{"compound": "intermetallic LaAu4ZnIn", "space_group": "No. 119", "method": "GAM", "volume [A^3/atom]": 22}
{"compound": "2H-gold", "method": "r2SCAN meta-GGA", "remark": "without LO-TO splitting", "highest Γ-point phonon frequency [cm-1]": 138}
{"compound": "intermetallic Zr2PtAu", "space_group": "No. 123", "method": "r2SCAN meta-GGA", "ΔEf [eV/atom]": -0.7}
{"compound": "BrI2K", "space_group": "No. 194", "method": "r2SCAN meta-GGA", "mean high-frequency relative permittivity": 3.417, "directionally averaged long-wavelength refractive index": 1.848}